crystal & space group & case & functional & result \\
\hline
tungsten sulfide selenide & No. 187 & temperature: 300 & r2SCAN+D4 & lattice thermal conductivity along the most conductive direction at room temperature (dispersion-corrected r2SCAN) 109.7 W/m·K; isotope-pure κph at room temperature, averaged over directions (BTE, r2SCAN) 89.30 W/m·K; four-phonon scattering fraction for heat-carrying modes at room temperature from the Boltzmann transport equation with r2SCAN 5.0 %; thermal-conductivity-weighted median phonon mean free path at room temperature from r2SCAN BTE calculations 294.4 nm; κph,a (300 K, r2SCAN BTE) 109.68 W/m·K; lattice thermal conductivity along the b axis at room temperature (BTE, r2SCAN) 109.68 W/m·K \\
scandium oxyiodide & No. 12 & temperature: 300 & r2SCAN+rVV10 & lattice thermal conductivity along the most conductive direction at room temperature (dispersion-corrected r2SCAN) 6.9 W/m·K; isotope-pure κph at room temperature, averaged over directions (BTE, r2SCAN) 3.94 W/m·K; four-phonon scattering fraction for heat-carrying modes at room temperature from the Boltzmann transport equation with r2SCAN 14.0 %; thermal-conductivity-weighted median phonon mean free path at room temperature from r2SCAN BTE calculations 11.0 nm; κph,a (300 K, r2SCAN BTE) 0.74 W/m·K; lattice thermal conductivity along the b axis at room temperature (BTE, r2SCAN) 6.85 W/m·K \\
HfSi2As2S2 & No. 164 & temperature: 300 & r2SCAN+D4 & lattice thermal conductivity along the most conductive direction at room temperature (dispersion-corrected r2SCAN) 48.1 W/m·K; isotope-pure κph at room temperature, averaged over directions (BTE, r2SCAN) 32.97 W/m·K; four-phonon scattering fraction for heat-carrying modes at room temperature from the Boltzmann transport equation with r2SCAN 11.9 %; thermal-conductivity-weighted median phonon mean free path at room temperature from r2SCAN BTE calculations 157.6 nm; κph,a (300 K, r2SCAN BTE) 48.07 W/m·K; lattice thermal conductivity along the b axis at room temperature (BTE, r2SCAN) 48.07 W/m·K \\
Tm2ZnO2Cl4 & No. 164 & temperature: 300 & r2SCAN+D4 & lattice thermal conductivity along the most conductive direction at room temperature (dispersion-corrected r2SCAN) 7.8 W/m·K; isotope-pure κph at room temperature, averaged over directions (BTE, r2SCAN) 5.30 W/m·K; four-phonon scattering fraction for heat-carrying modes at room temperature from the Boltzmann transport equation with r2SCAN 12.0 %; thermal-conductivity-weighted median phonon mean free path at room temperature from r2SCAN BTE calculations 30.1 nm \\
AlVTe2O8 & No. 14 & - & r2SCAN+D4 & lattice thermal conductivity along the most conductive direction at room temperature (dispersion-corrected r2SCAN) 3.8 W/m·K \\
beryllium dichloride & No. 142 & - & r2SCAN+rVV10 & lattice thermal conductivity along the most conductive direction at room temperature (dispersion-corrected r2SCAN) 1.8 W/m·K \\
Ga2Si3Se2 & No. 164 & temperature: 300 & r2SCAN+rVV10 & lattice thermal conductivity along the most conductive direction at room temperature (dispersion-corrected r2SCAN) 35.2 W/m·K; isotope-pure κph at room temperature, averaged over directions (BTE, r2SCAN) 26.01 W/m·K; four-phonon scattering fraction for heat-carrying modes at room temperature from the Boltzmann transport equation with r2SCAN 8.2 %; thermal-conductivity-weighted median phonon mean free path at room temperature from r2SCAN BTE calculations 156.5 nm; κph,a (300 K, r2SCAN BTE) 35.19 W/m·K; lattice thermal conductivity along the b axis at room temperature (BTE, r2SCAN) 35.19 W/m·K \\
GaSiSe & No. 166 & temperature: 300 & r2SCAN+D4 & lattice thermal conductivity along the most conductive direction at room temperature (dispersion-corrected r2SCAN) 36.2 W/m·K; isotope-pure κph at room temperature, averaged over directions (BTE, r2SCAN) 27.35 W/m·K; four-phonon scattering fraction for heat-carrying modes at room temperature from the Boltzmann transport equation with r2SCAN 10.0 %; thermal-conductivity-weighted median phonon mean free path at room temperature from r2SCAN BTE calculations 182.6 nm; κph,a (300 K, r2SCAN BTE) 36.16 W/m·K; lattice thermal conductivity along the b axis at room temperature (BTE, r2SCAN) 36.16 W/m·K \\
TmOI & P4/nmm & temperature: 300 & r2SCAN+D4 & lattice thermal conductivity along the most conductive direction at room temperature (dispersion-corrected r2SCAN) 7.9 W/m·K; isotope-pure κph at room temperature, averaged over directions (BTE, r2SCAN) 5.43 W/m·K; four-phonon scattering fraction for heat-carrying modes at room temperature from the Boltzmann transport equation with r2SCAN 11.0 %; thermal-conductivity-weighted median phonon mean free path at room temperature from r2SCAN BTE calculations 11.4 nm; κph,a (300 K, r2SCAN BTE) 7.86 W/m·K; lattice thermal conductivity along the b axis at room temperature (BTE, r2SCAN) 7.86 W/m·K \\
TaOBr2 & No. 12 & - & r2SCAN+rVV10 & lattice thermal conductivity along the most conductive direction at room temperature (dispersion-corrected r2SCAN) 15.5 W/m·K \\